Computed values

AgBO2 [Cc], (100) surface / r2SCAN / surface energy γ: 0.4 J m-2
(110)-oriented Ge1 Mg2 P4 Sn1 surface [I-4, no. 82] / r2SCAN / surface energy γ: 0.8 J m-2
(100)-oriented Cu4 Gd1 Hg1 surface [F-43m, no. 216] / r2SCAN / surface energy γ: 1.5 J m-2
La3Au9In2 [Immm], (001) surface / r2SCAN / surface energy γ: 0.9 J m-2
(111)-oriented Ni1 P1 Rh1 surface [P4/nmm, no. 129], no spin / r2SCAN / surface energy γ: 1.6 J m-2
(312)-oriented Au1 Nb6 Rh1 surface [Pm-3, no. 200] / PBEsol / surface energy γ: 2.6 J m-2
Sn2(BF4)F3 [Pnma], (101) surface / r²SCAN+rVV10 / surface energy γ: 0.2 J m-2
(010)-oriented As2 Ca2 Zn1 surface [Ibam, no. 72] / r2SCAN / surface energy γ: 0.6 J m-2
(010)-oriented K1 S3 Sc1 Zn1 surface [Cmcm, no. 63] / r2SCAN / surface energy γ: 0.3 J m-2
(10-1)-oriented Al18 Fe1 Mn8 Ni9 surface [C2/m, no. 12] / r2SCAN / surface energy γ: 1.9 J m-2
(001)-oriented Ga2 Nb3 Ni3 surface [Cmcm, no. 63], no spin / r2SCAN / surface energy γ: 2.1 J m-2
(01-12)-oriented B36 Sc8 Ti9 W1 surface [R-3m, no. 166] / r2SCAN / surface energy γ: 2.9 J m-2
(10-17)-oriented Mg3 Mo1 O6 surface [R3, no. 146] / r²SCAN+U / surface energy γ: 1.1 J m-2
Ti3Fe2Si3 [P63/mcm], (11-20) surface / r2SCAN / surface energy γ: 2.2 J m-2
(001)-oriented Cd3 K1 Rh1 surface [Imma, no. 74] / r2SCAN / surface energy γ: 0.6 J m-2
(131)-oriented Ge1 Ti2 Zr1 surface [Cmcm, no. 63] / r²SCAN+rVV10 / surface energy γ: 2.1 J m-2